Calculated properties

1. RbLiCu<sub>2</sub>Cl<sub>4</sub> in I222: DFT-HSE06 theoretical VBM–CBM gap 3.73 eV
2. RuSiP<sub>3</sub>O<sub>11</sub> in R-3c: DFT-HSE06 theoretical VBM–CBM gap 2.49 eV
3. Na<sub>4</sub>PbSi<sub>2</sub>Te<sub>6</sub> in C2: DFT-HSE06 theoretical VBM–CBM gap 2.08 eV
4. UTiI6 in C2/m: DFT-HSE06 theoretical VBM–CBM gap 1.33 eV
5. tetragonal Tl<sub>3</sub>PbBr<sub>5</sub>: DFT-HSE06 theoretical VBM–CBM gap 3.50 eV
6. Nb<sub>2</sub>WO<sub>6</sub> in P4<sub>2</sub>/mnm: DFT-HSE06 theoretical VBM–CBM gap 0.44 eV
7. Ba3PdCu in P21/m: DFT-r2SCAN theoretical VBM–CBM gap 0.00 eV
8. GeSi<sub>2</sub>O<sub>6</sub> in C2/c: GW (G0W0@r2SCAN) theoretical VBM–CBM gap 8.49 eV
9. Cu<sub>2</sub>PtAl in F-43m: DFT-r2SCAN theoretical VBM–CBM gap 0.00 eV
10. ordered Ba<sub>0.25</sub>Ca<sub>0.75</sub>Br<sub>2</sub> in R-3m: DFT-HSE06 theoretical VBM–CBM gap 5.49 eV
11. SmTmS<sub>3</sub> in Pnma: DFT-HSE06 (remark: 4f levels left out) theoretical VBM–CBM gap 1.48 eV
12. Ca<sub>6</sub>As<sub>2</sub>PS in P2<sub>1</sub>/c: DFT-HSE06 theoretical VBM–CBM gap 0.00 eV
13. Sm<sub>3</sub>Ru<sub>4</sub>Ge<sub>13</sub> in Pm-3n: DFT-r2SCAN (remark: 4f levels left out) theoretical VBM–CBM gap 0.00 eV
14. Na5Li3Ti2S8 in C2/c: DFT-r2SCAN theoretical VBM–CBM gap 2.61 eV
15. Rb<sub>3</sub>K<sub>2</sub>TlBr<sub>6</sub> in C2/m: DFT-HSE06 theoretical VBM–CBM gap 4.75 eV
16. KBaTaO<sub>4</sub> in I4mm: DFT-HSE06 theoretical VBM–CBM gap 3.52 eV
17. BaLaCuTeS<sub>2</sub> in Cmcm: DFT-HSE06 theoretical VBM–CBM gap 1.66 eV
18. alpha-BaCr<sub>2</sub>O<sub>7</sub>: DFT-r2SCAN theoretical VBM–CBM gap 2.93 eV
19. VF3·2H2O in P21/c: DFT-HSE06 theoretical VBM–CBM gap 3.59 eV
20. CrMnInC in P-3m1: DFT-r2SCAN theoretical VBM–CBM gap 0.00 eV
21. NpTe<sub>2</sub>Br<sub>2</sub> in C2/m: DFT-HSE06 theoretical VBM–CBM gap 0.50 eV
22. C<sub>14</sub>H<sub>18</sub>MgO in C2/c: r2SCAN+rVV10 theoretical VBM–CBM gap 4.29 eV
23. KNiPaO<sub>4</sub> in Imma: DFT-HSE06 theoretical VBM–CBM gap 4.55 eV
24. K₃CeBi₂S₆ in C2/m: DFT-HSE06 theoretical VBM–CBM gap 3.00 eV
25. NiPdPt<sub>2</sub> in P4/mmm: DFT-HSE06 theoretical VBM–CBM gap 0.00 eV
26. Ba2ZnUTe5 in Cmc21: r2SCAN+rVV10 theoretical VBM–CBM gap 0.33 eV
27. Ni3Cr10O18 in P-3: DFT-HSE06 theoretical VBM–CBM gap 3.97 eV
28. Am<sub>2</sub>GeMoO<sub>8</sub> in I-4: DFT-HSE06 theoretical VBM–CBM gap 2.36 eV
29. BaCuTiS<sub>3</sub> in Cmcm: DFT-HSE06 theoretical VBM–CBM gap 1.80 eV
30. Tl<sub>3</sub>Pb<sub>2</sub>SbS<sub>6</sub> in C2/m: DFT-HSE06 theoretical VBM–CBM gap 0.58 eV
31. TlMnMoF<sub>6</sub> in P-31c: r2SCAN+U theoretical VBM–CBM gap 3.82 eV
32. Ti<sub>2</sub>PdPtGa<sub>2</sub> in P-6m2: DFT-r2SCAN theoretical VBM–CBM gap 0.00 eV